Relaxed structures from a DFT study of the As vacancy at the As core of the Frank partial of vacancy type in GaAs (F-43m)

They can include metastable forms and reference structures, such as a clean host or a free molecule. Learned potentials proposed many of the starting structures, and made any amorphous part.

The defect in the dipole's cell (As307Ga308, charge +3), relaxed in r2SCAN:
615
Lattice="21.3215 -21.2769 -1.8854 20.0624 21.2769 1.9412 0 0 16.0337" pbc="T T T"
Ga 10.267 -3.616 -0.061
As 26.284 -8.593 0.046
Ga 28.542 -7.657 0.034
Ga 7.865 -6.63 0.04
As 21.706 -5.305 0.049
As 28.523 -5.246 0.035
Ga 24.011 -4.549 0.043
As 7.905 -4.152 0.025
Ga 30.561 -3.913 0.047
Ga 3.342 -2.958 0.028
As 24.108 -2.115 0.038
Ga 29.558 -1.723 0.039
Ga 26.379 -1.244 0.024
As 3.482 -0.472 0.039
As 19.094 -18.344 0.092
Ga 21.474 -17.576 0.096
As 21.564 -15.114 0.077
Ga 23.912 -14.331 0.073
Ga 16.936 -14.09 0.076
As 23.952 -11.873 0.06
As 16.99 -11.619 0.068
Ga 26.267 -11.044 0.052
Ga 19.336 -10.94 0.065
Ga 12.432 -10.388 0.074
As 19.37 -8.488 0.059
As 12.441 -7.924 0.081
Ga 21.694 -7.751 0.054
As 33.073 -7.515 0.056
Ga 14.794 -7.322 0.071
Ga 35.268 -6.288 0.067
As 14.812 -4.86 0.084
Ga 17.179 -4.308 0.058
As 35.276 -3.759 0.059
Ga 37.631 -2.862 0.061
As 17.228 -1.886 0.08
Ga 19.557 -1.165 0.063
As 37.703 -0.364 0.051
As 12.641 1.942 0.273
Ga 9.446 7.402 1.947
As 9.562 9.885 1.936
As 25.152 -5.325 2.045
As 11.316 -4.424 2.048
Ga 27.418 -4.417 2.036
As 4.506 -3.817 2.03
Ga 6.893 -3.146 2.036
As 27.738 -1.985 2.034
Ga 23.003 -1.252 2.045
As 7.177 -0.605 2.03
As 34.063 -0.323 2.043
Ga 4.788 0.324 2.014
Ga 31.876 0.982 2.03
As 23.005 1.176 2.04
Ga 25.319 1.945 2.031
Ga 18.501 2.113 2.05
As 4.913 2.823 1.998
As 32.158 3.468 2.021
Ga 7.258 3.687 2.018
Ga 34.54 4.029 2.023
As 25.325 4.354 2.024
As 18.606 4.54 2.031
Ga 27.668 4.929 2.02
Ga 20.897 5.317 2.021
Ga 14.551 5.374 2.042
As 7.268 6.2 1.962
As 34.647 6.52 2.012
As 27.737 7.364 2.006
As 14.073 7.671 1.972
As 20.874 7.754 1.995
Ga 30.114 7.87 2.008
Ga 23.192 8.49 1.998
Ga 16.364 8.613 1.984
As 30.129 10.333 1.998
As 23.202 10.932 1.985
As 16.307 11.037 1.968
Ga 11.682 11.269 1.954
Ga 25.542 11.613 1.989
Ga 18.626 11.874 1.975
As 25.565 14.062 1.977
As 18.634 14.323 1.963
Ga 20.977 15.106 1.97
As 21.036 17.564 1.96
As 22.663 -18.406 2.107
Ga 17.927 -17.489 2.095
As 25.088 -15.141 2.087
As 18.049 -15.007 2.08
Ga 20.405 -14.272 2.082
Ga 27.415 -14.276 2.095
As 20.466 -11.809 2.069
As 27.457 -11.79 2.068
As 13.544 -11.324 2.066
Ga 22.799 -11.041 2.066
Ga 15.89 -10.693 2.069
Ga 29.697 -10.695 2.057
As 22.833 -8.586 2.057
As 15.912 -8.232 2.064
As 29.771 -8.226 2.053
Ga 25.143 -7.773 2.051
Ga 18.263 -7.607 2.061
As 8.969 -7.539 2.05
Ga 11.318 -6.929 2.053
Ga 31.894 -6.828 2.058
As 18.287 -5.167 2.059
Ga 20.607 -4.45 2.054
As 31.894 -4.316 2.051
Ga 13.679 -3.885 2.058
Ga 34.052 -2.956 2.055
As 20.688 -2.011 2.052
As 13.585 -1.395 2.059
Ga 16.041 -1.039 2.056
Ga 38.937 0.452 2.052
As 16.201 1.351 2.075
As 10.741 6.673 3.87
As 19.956 20.873 3.948
As 12.444 -7.911 4.032
Ga 28.521 -7.625 4.048
As 28.51 -5.223 4.046
As 14.808 -4.838 4.04
Ga 3.343 -2.952 4.026
As 24.113 -2.118 4.049
As 17.223 -1.874 4.037
Ga 29.559 -1.72 4.019
Ga 19.553 -1.157 4.037
Ga 26.385 -1.248 4.048
As 3.49 -0.466 3.997
Ga 1.144 0.398 3.994
As 30.539 0.483 4.039
Ga 35.352 0.505 4.038
As 26.415 1.135 4.044
As 12.59 2.03 3.983
Ga 21.876 2.022 4.035
As 8.496 2.807 4.007
As 35.612 3.041 4.032
Ga 3.72 3.666 4.005
As 28.749 4.113 4.042
As 21.948 4.457 4.039
Ga 31.134 4.477 4.037
Ga 24.258 5.195 4.044
Ga 17.562 5.402 4.04
As 31.215 6.939 4.017
Ga 33.576 7.487 4.018
As 24.293 7.627 4.004
As 17.481 7.816 3.997
Ga 12.836 8.141 3.998
Ga 26.633 8.286 3.989
Ga 19.785 8.615 4.001
As 12.865 10.608 3.961
As 26.656 10.723 3.987
As 19.769 11.054 3.983
Ga 29.029 11.268 3.998
Ga 15.103 11.735 3.975
Ga 22.098 11.813 3.987
As 15.135 14.218 3.959
As 22.128 14.267 3.975
Ga 24.482 14.982 3.982
Ga 17.456 15.116 3.965
As 17.492 17.586 3.954
Ga 19.859 18.395 3.959
As 19.096 -18.345 4.104
Ga 21.476 -17.579 4.111
As 21.56 -15.117 4.092
Ga 23.906 -14.335 4.094
Ga 16.934 -14.097 4.081
As 23.945 -11.875 4.075
As 16.991 -11.627 4.068
Ga 26.256 -11.04 4.073
Ga 19.336 -10.942 4.071
Ga 12.439 -10.375 4.053
As 26.276 -8.587 4.061
As 19.373 -8.491 4.062
Ga 21.697 -7.753 4.061
As 33.076 -7.505 4.063
Ga 14.795 -7.305 4.051
Ga 7.864 -6.622 4.055
Ga 35.269 -6.28 4.072
As 21.712 -5.308 4.054
Ga 24.017 -4.551 4.051
Ga 17.178 -4.297 4.057
As 7.902 -4.138 4.058
Ga 30.56 -3.91 4.051
As 35.276 -3.754 4.059
Ga 10.263 -3.603 4.149
Ga 37.63 -2.858 4.068
As 37.702 -0.362 4.055
Ga 8.302 0.173 4.141
As 19.564 1.276 4.065
Ga 15.035 2.13 4.051
As 15.303 4.51 4.099
Ga 12.647 -0.448 4.227
Ga 10.552 4.21 4.289
As 10.35 -1.171 4.805
Ga 28.626 1.821 4.797
Ga 9.56 7.352 5.937
As 9.583 9.865 5.928
Ga 29.694 -10.68 6.027
As 15.909 -8.247 6.044
As 29.767 -8.214 6.044
As 4.463 -3.838 6.036
Ga 6.824 -3.146 6.044
As 20.663 -2.02 6.045
Ga 22.983 -1.263 6.046
As 6.913 -0.595 6.042
Ga 4.644 0.352 6.027
Ga 31.936 0.86 6.041
As 22.955 1.165 6.037
Ga 25.24 1.904 6.034
As 4.931 2.835 6.013
As 32.157 3.404 6.029
As 12.079 3.539 6.001
Ga 7.324 3.679 6.039
Ga 34.526 4.019 6.034
As 25.367 4.335 6.028
Ga 13.998 5.128 6.043
Ga 27.694 5.061 6.024
Ga 20.858 5.309 6.045
As 7.323 6.199 5.972
As 34.644 6.511 6.024
As 14.038 7.534 5.99
As 27.723 7.461 6.012
As 20.881 7.747 6.005
Ga 30.117 7.89 6.014
Ga 16.297 8.542 5.994
Ga 23.197 8.492 6.007
As 30.138 10.349 6.004
As 23.203 10.933 5.993
As 16.292 10.987 5.977
Ga 11.681 11.28 5.961
Ga 25.548 11.597 5.997
Ga 18.607 11.853 5.983
As 25.569 14.054 5.988
As 18.628 14.309 5.971
Ga 20.972 15.101 5.975
As 21.036 17.562 5.963
As 22.676 -18.406 6.12
Ga 17.923 -17.488 6.103
As 25.105 -15.143 6.099
As 18.046 -15.005 6.09
Ga 20.4 -14.271 6.091
Ga 27.445 -14.296 6.097
As 20.464 -11.808 6.078
As 27.463 -11.8 6.073
As 13.533 -11.304 6.07
Ga 22.795 -11.039 6.077
Ga 15.887 -10.703 6.064
As 22.833 -8.583 6.067
Ga 25.142 -7.768 6.065
As 8.973 -7.561 6.055
Ga 18.259 -7.617 6.061
Ga 11.354 -7.073 6.062
Ga 31.89 -6.813 6.059
As 25.154 -5.32 6.058
As 18.284 -5.179 6.051
As 11.4 -4.635 6.055
Ga 20.603 -4.456 6.054
Ga 27.422 -4.416 6.058
As 31.89 -4.302 6.06
Ga 13.727 -3.966 6.064
Ga 34.066 -2.968 6.063
As 27.76 -1.985 6.05
As 13.838 -1.501 6.1
Ga 16.203 -1.024 6.077
As 34.125 -0.352 6.052
Ga 38.946 0.45 6.06
As 16.106 1.383 6.118
Ga 18.44 2.119 6.071
As 18.553 4.544 6.077
As 10.335 -1.184 7.331
Ga 28.625 1.822 7.27
As 10.827 6.597 7.869
As 14.84 -4.936 8.033
As 7.897 -4.161 8.031
Ga 10.259 -3.628 7.964
Ga 3.341 -2.957 8.043
As 24.113 -2.116 8.048
Ga 26.384 -1.246 8.041
Ga 8.281 0.174 7.961
Ga 1.142 0.398 8.033
As 30.535 0.483 8.039
As 26.415 1.137 8.028
As 19.602 1.257 8.038
Ga 21.902 2.016 8.049
As 8.576 2.751 8.031
As 35.611 3.038 8.039
Ga 3.743 3.662 8.018
As 28.749 4.117 8.01
As 21.956 4.45 8.037
Ga 31.135 4.478 8.017
Ga 24.262 5.193 8.014
As 31.214 6.94 8.016
Ga 33.571 7.501 8.021
As 24.288 7.623 8.015
As 17.463 7.785 7.997
Ga 12.809 8.149 7.976
Ga 26.628 8.278 8.033
Ga 19.765 8.592 8
As 12.881 10.615 7.956
As 26.647 10.713 8.012
As 19.757 11.035 7.988
Ga 29.018 11.255 8.007
Ga 15.109 11.742 7.975
Ga 22.086 11.798 7.994
As 15.138 14.226 7.964
As 22.113 14.252 7.982
Ga 24.463 14.965 7.985
Ga 17.459 15.122 7.972
As 17.497 17.592 7.96
Ga 19.868 18.401 7.966
As 19.982 20.879 7.955
As 19.092 -18.343 8.11
Ga 21.472 -17.576 8.113
As 21.561 -15.113 8.097
Ga 23.91 -14.33 8.094
Ga 16.932 -14.09 8.09
As 23.949 -11.871 8.082
As 16.987 -11.62 8.076
Ga 26.263 -11.037 8.072
Ga 19.333 -10.941 8.079
Ga 12.429 -10.396 8.086
As 26.28 -8.586 8.07
As 19.369 -8.491 8.067
As 12.441 -7.935 8.089
Ga 21.692 -7.751 8.068
Ga 28.538 -7.649 8.065
As 33.072 -7.497 8.064
Ga 14.807 -7.376 8.052
Ga 7.859 -6.638 8.051
Ga 35.269 -6.28 8.079
As 21.708 -5.306 8.059
As 28.519 -5.24 8.064
Ga 24.012 -4.548 8.059
Ga 17.194 -4.333 8.062
Ga 30.561 -3.913 8.07
As 35.276 -3.754 8.075
Ga 37.631 -2.859 8.077
As 17.263 -1.914 8.073
Ga 29.559 -1.722 8.056
Ga 19.58 -1.176 8.068
Ga 12.643 -0.631 8.067
As 3.482 -0.47 8.051
As 37.703 -0.362 8.067
Ga 35.353 0.504 8.064
As 15.108 4.522 8.117
Ga 17.404 5.363 8.067
Ga 15.005 2.13 8.197
Ga 10.879 3.861 8.35
As 12.622 1.733 8.886
Ga 9.536 7.422 9.792
As 9.567 9.909 9.901
Ga 11.683 11.291 9.942
Ga 13.721 -4.13 10.039
As 4.487 -3.84 10.044
Ga 6.871 -3.187 10.043
As 13.713 -1.722 10.017
As 7.133 -0.675 10.027
Ga 4.783 0.311 10.032
Ga 31.874 0.981 10.049
As 23.022 1.171 10.049
Ga 25.331 1.943 10.045
As 4.971 2.811 10.023
As 32.157 3.467 10.038
Ga 7.375 3.605 10.022
Ga 34.538 4.028 10.04
As 25.331 4.352 10.034
As 18.564 4.524 10.035
Ga 27.672 4.926 10.034
Ga 20.86 5.309 10.03
As 7.36 6.158 9.968
As 34.644 6.519 10.027
As 27.736 7.361 10.021
As 14.101 7.649 9.971
As 20.863 7.745 10.013
Ga 30.112 7.866 10.023
Ga 23.181 8.483 10.015
Ga 16.35 8.589 9.995
As 30.126 10.326 10.012
As 23.194 10.925 10.001
As 16.312 11.022 9.982
Ga 25.535 11.606 10.005
Ga 18.621 11.868 9.989
As 25.559 14.055 9.992
As 18.635 14.32 9.978
Ga 20.976 15.104 9.985
As 21.035 17.563 9.975
As 22.667 -18.408 10.116
Ga 17.922 -17.486 10.111
As 25.109 -15.148 10.091
As 18.044 -15.002 10.098
Ga 20.399 -14.269 10.098
Ga 27.45 -14.295 10.058
As 20.46 -11.806 10.087
As 27.466 -11.807 10.073
As 13.542 -11.329 10.081
Ga 22.793 -11.037 10.083
Ga 15.891 -10.706 10.083
Ga 29.715 -10.734 10.052
As 22.827 -8.581 10.076
As 15.914 -8.251 10.072
As 29.782 -8.254 10.07
Ga 25.138 -7.768 10.071
As 8.954 -7.562 10.062
Ga 18.264 -7.623 10.074
Ga 11.303 -6.969 10.067
Ga 31.895 -6.834 10.075
As 25.147 -5.32 10.067
As 18.297 -5.187 10.067
As 11.313 -4.478 10.061
Ga 20.613 -4.458 10.067
Ga 27.416 -4.416 10.064
As 31.895 -4.32 10.072
Ga 34.052 -2.956 10.072
As 20.705 -2.022 10.06
As 27.736 -1.985 10.059
Ga 23.016 -1.256 10.059
Ga 16.103 -1.103 10.059
As 34.062 -0.323 10.06
Ga 38.937 0.453 10.069
As 16.284 1.292 10.056
Ga 18.557 2.097 10.052
Ga 14.01 5.269 10.164
As 11.614 4.73 10.726
As 12.794 1.461 11.339
As 10.836 6.847 11.782
Ga 12.88 8.261 11.94
As 12.444 -7.93 12.05
Ga 3.336 -2.967 12.04
As 17.266 -1.918 12.046
Ga 29.557 -1.725 12.042
As 3.479 -0.481 12.009
Ga 1.14 0.395 12.01
Ga 21.903 2.016 12.047
Ga 15.11 2.1 11.988
As 35.609 3.041 12.049
Ga 3.729 3.657 11.998
As 21.956 4.45 12.031
Ga 24.261 5.192 12.049
Ga 17.501 5.359 12.046
As 31.213 6.936 12.033
Ga 33.573 7.484 12.034
As 24.288 7.622 12.019
As 17.459 7.781 12.011
Ga 26.627 8.277 12.004
Ga 19.762 8.594 12.02
As 12.886 10.686 11.966
As 26.647 10.712 12.003
As 19.755 11.036 11.999
Ga 29.019 11.251 12.012
Ga 15.128 11.763 11.981
Ga 22.085 11.797 12.004
As 15.143 14.236 11.973
As 22.115 14.252 11.991
Ga 24.467 14.963 11.998
Ga 17.462 15.124 11.979
As 17.494 17.591 11.969
Ga 19.86 18.396 11.974
As 19.956 20.874 11.963
As 19.093 -18.344 12.116
Ga 21.473 -17.579 12.118
As 21.562 -15.116 12.101
Ga 23.911 -14.336 12.091
Ga 16.931 -14.093 12.102
As 23.948 -11.875 12.085
As 16.985 -11.621 12.095
Ga 26.262 -11.042 12.073
Ga 19.331 -10.941 12.092
Ga 12.435 -10.388 12.071
As 26.278 -8.59 12.073
As 19.367 -8.49 12.086
Ga 21.691 -7.752 12.081
Ga 28.533 -7.647 12.065
As 33.074 -7.509 12.084
Ga 14.807 -7.364 12.083
Ga 7.854 -6.646 12.069
Ga 35.27 -6.281 12.088
As 21.705 -5.307 12.078
As 28.517 -5.24 12.066
As 14.835 -4.921 12.075
Ga 24.011 -4.55 12.073
Ga 17.193 -4.337 12.07
As 7.888 -4.171 12.068
Ga 30.561 -3.915 12.072
As 35.276 -3.755 12.076
Ga 37.631 -2.858 12.085
As 24.108 -2.117 12.073
Ga 19.583 -1.176 12.051
Ga 26.381 -1.249 12.068
Ga 12.692 -0.85 12.06
As 37.701 -0.362 12.072
Ga 8.212 0.073 12.138
As 30.537 0.479 12.058
Ga 35.351 0.505 12.056
As 26.41 1.133 12.067
As 19.604 1.256 12.068
As 8.534 2.573 12.069
As 28.748 4.108 12.058
As 15.242 4.483 12.067
Ga 31.132 4.474 12.055
Ga 10.254 -3.659 12.164
Ga 11.012 2.895 12.195
As 10.333 -1.226 12.774
Ga 28.623 1.818 12.818
As 7.317 6.137 13.948
Ga 9.55 7.255 13.927
As 9.612 9.794 13.923
Ga 29.72 -10.743 14.048
Ga 4.633 0.327 14.037
As 4.912 2.812 14.01
As 32.155 3.404 14.048
Ga 7.304 3.607 14.007
As 25.364 4.334 14.041
As 18.601 4.528 14.04
Ga 27.692 5.057 14.039
Ga 20.892 5.305 14.04
As 34.642 6.512 14.043
As 14.004 7.505 13.963
As 27.72 7.456 14.028
As 20.879 7.743 14.02
Ga 30.114 7.885 14.031
Ga 16.279 8.52 14.005
Ga 23.195 8.487 14.023
As 30.132 10.341 14.021
As 23.197 10.926 14.01
As 16.282 10.973 13.99
Ga 11.687 11.272 13.975
Ga 25.542 11.586 14.013
Ga 18.6 11.843 13.999
As 25.558 14.039 14.005
As 18.622 14.302 13.987
Ga 20.966 15.092 13.991
As 21.029 17.554 13.979
As 22.663 -18.408 14.127
Ga 17.925 -17.487 14.119
As 25.098 -15.146 14.098
As 18.048 -15.004 14.107
Ga 20.404 -14.27 14.105
Ga 27.433 -14.294 14.075
As 20.465 -11.807 14.095
As 27.466 -11.807 14.073
As 13.532 -11.304 14.092
Ga 22.797 -11.04 14.09
Ga 15.884 -10.698 14.1
As 22.832 -8.584 14.084
As 29.783 -8.261 14.058
As 15.903 -8.24 14.101
Ga 25.143 -7.771 14.078
As 8.969 -7.566 14.074
Ga 18.255 -7.616 14.09
Ga 11.352 -7.089 14.08
Ga 31.892 -6.829 14.084
As 25.152 -5.323 14.075
As 18.279 -5.178 14.089
As 11.404 -4.657 14.076
Ga 20.598 -4.456 14.081
Ga 27.422 -4.419 14.07
As 31.893 -4.314 14.078
Ga 13.741 -4.019 14.083
As 4.452 -3.853 14.053
Ga 6.815 -3.188 14.067
Ga 34.067 -2.973 14.082
As 20.658 -2.02 14.081
As 27.756 -1.987 14.067
As 13.866 -1.572 14.063
Ga 22.978 -1.262 14.072
Ga 16.225 -1.06 14.06
As 6.891 -0.656 14.074
As 34.123 -0.354 14.07
Ga 38.944 0.45 14.077
Ga 31.935 0.86 14.059
As 22.95 1.165 14.066
As 16.15 1.345 14.062
Ga 25.236 1.904 14.058
Ga 18.472 2.103 14.056
Ga 34.524 4.019 14.052
Ga 14.046 5.085 14.067
As 12.151 3.403 14.326
As 10.362 -1.19 15.295
Ga 28.624 1.822 15.291
Ga 10.455 4.252 15.768
Ga 12.664 -0.491 15.908
Ga 8.304 0.138 15.946
As 26.411 1.138 16.049
Ga 3.721 3.66 16.014
As 28.746 4.118 16.029
As 15.311 4.486 16.031
Ga 31.132 4.478 16.035
Ga 24.268 5.191 16.031
Ga 17.569 5.393 16.046
As 10.723 6.694 16.029
As 31.213 6.941 16.035
Ga 33.57 7.501 16.04
As 24.289 7.622 16.031
As 17.471 7.806 16.011
Ga 12.852 8.143 15.966
Ga 26.628 8.276 16.05
Ga 19.778 8.606 16.017
As 12.867 10.607 15.984
As 26.646 10.71 16.029
As 19.76 11.044 16.006
Ga 29.016 11.251 16.025
Ga 15.107 11.739 15.986
Ga 22.089 11.799 16.011
As 15.135 14.222 15.981
As 22.109 14.25 16
Ga 24.458 14.955 16.002
Ga 17.458 15.119 15.987
As 17.495 17.59 15.977
Ga 19.867 18.397 15.983
As 19.98 20.876 15.971
Ga 1.139 0.395 16.05
As 30.535 0.483 16.057
Ga 35.353 0.503 16.081
As 19.571 1.267 16.071
Ga 21.881 2.018 16.074
Ga 15.066 2.098 16.117
As 8.469 2.79 16.064
As 35.612 3.038 16.056
As 21.964 4.451 16.05
